Simulation summary

| Formula | Symmetry | Case | Functional | Remark | Result |
|---|---|---|---|---|---|
| H interstitial in amorphous In-Ga-Zn-O (In:Ga:Zn = 10:1:1) | - | N = 177 atoms, sample 3 | HSE06 (relaxed in HSE06) | a learned potential made the glass; not checked against measurements; the RPA puts such levels lower in energy | conduction band minimum minus the (+1/-1) transition level from the lowest formation energy over sites in each charge state (only the hydride included for -1) -1.22 eV; trap depth below EC of the (+1/-1) level, with the energetically preferred site taken for each charge -1.11 eV |
| alpha-quartz SiO2 | - | vanadium incorporated on the silicon sublattice | DD-RSH-CAM | - | minimum V–O interatomic distance in charge state +1 1.66 angstrom; distance of the V atom from the lattice site, charge +1 0.03 angstrom; minimum V–O interatomic distance in charge state 0 1.74 angstrom; distance of the V atom from the lattice site, charge 0 0.09 angstrom; minimum V–O interatomic distance in charge state -1 1.84 angstrom; distance of the V atom from the lattice site, charge -1 0.14 angstrom |
| polar orthorhombic (Pca21) Hf0.5Zr0.5O2 with Ti on 6.25% of the cation sites | - | (001) film at 0% biaxial strain, one quasi-random Hf15Zr15Ti2O64 cell, uniform polarization reversal with oxygen crossing the cation planes, through Pbcm | DFT-PBEsol | not checked against measurements | energy barrier to polarisation reversal, ΔEb 140.6 meV per formula unit; relative energy of the reversed state (initial state = 0, dopants not redistributed) 0.2 meV per formula unit; c-axis spontaneous polarization, half the polarization change on switching 67.9 μC/cm2 |
| InGaZnO4 in a low-density amorphous state at 5.53 g/cm³ | - | O atom (bonded to 2 In and 2 Zn; 2.68 Å from the defect) at interstitial H (charge -1; as H on metal; nearest metals Zn at 1.7 Å, In at 1.9 Å, Zn at 2.9 Å, In at 2.9 Å and In at 3.4 Å) | DFT-r2SCAN | not checked against measurements; a learned potential made the glass; usually not the lowest form at this charge; without the cell's charged background, about 0.2 eV higher per unit of positive charge; with the core hole its sign may differ | O 1s binding energy shift in the initial-state approximation, relative to the O mean in the pristine film 0.03 eV; initial-state ΔBE(O 1s) vs. the same atom without the defect -0.34 eV |
| MoZrGe | No. 62 | geometry optimized at the r²SCAN level, axis convention b < a < c | r2SCAN + Boltzmann transport with a constant relaxation time | this method missed its lab check on Hall coefficients for a constant mean free path; a component's sign depends on the scattering that is assumed | ordinary Hall coefficient R0 at 295 K in a weak field parallel to a (negative for electron-like carriers) -0.378 ×10⁻¹⁰ m³/C; weak-field ordinary Hall coefficient at 295 K with the magnetic field along the b axis -5.77 ×10⁻¹⁰ m³/C; low-field ordinary Hall coefficient RH at 295 K for B ∥ c 0.251 ×10⁻¹⁰ m³/C; ordinary Hall effect (OHE) coefficient averaged over orientations at 295 K (weak field, negative for electrons) -1.97 ×10⁻¹⁰ m³/C |
| Ru(PF3)4 adsorbed on Ru(0001) precovered with 7.5 O per nm² | - | 1.59 nm² cell | rev-vdW-DF2 | an adsorbed state may be short-lived | d_min(Ru_ads-Ru_surf) 2.71 angstrom; minimum adsorbate–surface F–Ru distance 2.32 angstrom; minimum adsorbate–surface P–Ru distance 2.38 angstrom; maximum Ru-P bond length within the adsorbate 2.40 angstrom; maximum F-P bond length within the adsorbate 1.67 angstrom |
| amorphous 1:1:4 indium-gallium-zinc oxide | - | O atom (neighbours Ga at 1.87 Å (which has 4 O), Ga at 1.92 Å (4 O), Zn at 2.01 Å (4 O); 2.68 Å from the defect) at an O vacancy (charge +1; the missing O was bonded to 1 In, 1 Ga and 2 Zn; nearest metals Ga at 1.8 Å, Zn at 2.2 Å, In at 2.5 Å, Zn at 2.6 Å and Zn at 3.2 Å) | HSE06 on r2SCAN geometries | a learned potential made the glass; this form is never the stable one in HSE06 | s-projected atomic spin population (PAW sphere) 0.014 electrons; α minus β p-electron population in the atom's PAW sphere 0.061 electrons |
| α-Ti | - | substitutional zinc | DFT-r2SCAN | the same calculation in PBEsol missed its lab check | minimum principal component of the elastic dipole tensor (positive = expansive) -3.4 eV; P2, elastic dipole tensor eigenvalue with P1 ≤ P2 ≤ P3 (positive for expansion) -3.4 eV; highest principal component of the elastic dipole tensor, P_max (positive for expansion of the host) -2.0 eV |
| amorphous ternary oxide containing gallium and zinc in a mole ratio of 1 to 2 | - | Zn atom (bonded to 4 O; 3.73 Å from the defect) at interstitial H (charge -1; as a hydroxyl; nearest metals Ga at 2.3 Å, Zn at 2.3 Å, Zn at 2.4 Å, Zn at 2.6 Å and Zn at 2.7 Å) | LAK on r2SCAN geometries | such values missed their lab check; a learned potential made the glass; metals trap two of the electrons, and in HSE06 such forms are almost never as stable as charge +1; includes a lasting rearrangement of the glass | C_Q (e²qQ/h) of ⁶⁷Zn -18.0 MHz |
| Si-terminated MoSi2(10-11) slab (hexagonal bulk structure) with CH3CH2CH2CH adsorbed | - | - | rev-vdW-DF2 | this method missed its lab check | formation energy with CH4(g) and H2(g) as reference states 2.09 eV |
| Cs4Au7Sn2 | R-3m | r2SCAN structure | PBEsol + Boltzmann transport with a constant mean free path | the same calculation in r2SCAN missed its lab check | apparent charge-carrier density from the modulus of the mean Hall constant at 295 K 0.508 ×10²² cm⁻³; μ_Hall/ℓ (T = 295 K, MFP ℓ in nm) 2.47 cm2/V·s |
| F interstitial at the Σ3 (112)[1-10] symmetric tilt grain boundary of CsCl-type NiAl | - | number of solute atoms per unit GB area = 1.24 nm⁻² | LAK + Landauer transport | the same calculation in r2SCAN missed its lab check on pure metals' clean boundaries; may not be converged | excess specific resistance relative to the clean boundary 0.149 fΩ m²; specific resistance (resistance × area) 0.455 fΩ m²; average probability of electron reflection 32.3 %; Landauer conductance per unit cross-sectional area 0.7087 ×10¹⁵ S/m² |